{"formula": "Sn2Ni3Y", "sg": "P-62m", "xc": "DFT (PBE)", "unit cell dimension a [angstrom]": 9.274, "c lattice constant [angstrom]": 4.248}
{"formula": "CrCaO3", "sg": "Pnma", "xc": "PBE+U", "atomic volume [Å^3/atom]": 10.9}
{"formula": "Ni10V2Dy", "sg": "Immm", "xc": "DFT (PBE)", "unit cell dimension a [angstrom]": 4.646, "lattice constant b [angstrom]": 8.258, "c lattice constant [angstrom]": 8.327}
{"formula": "Zr2SeS", "sg": "Imm2", "case": "on the lattice of Ti2SeS", "xc": "DFT (PBEsol)", "DOS within ~0.2 eV of E_F [states/eV per atom]": 0.134}
{"formula": "HfC", "sg": "P6_3/mmc", "xc": "DFT (PBE)", "atomic volume [Å^3/atom]": 13.3}
{"formula": "Sn4GeSeTe4", "sg": "R3m", "case": "at the lattice parameters of Pb4GeSeTe4", "xc": "rSCAN", "computed electronic band gap [eV]": 0.39}
{"formula": "Mg4Zn3O7", "sg": "R-3m", "xc": "DFT (PBE)", "atomic volume [Å^3/atom]": 9.9}
{"formula": "NbTa2N3", "sg": "P-6", "xc": "revPBE", "atomic volume [Å^3/atom]": 11.7}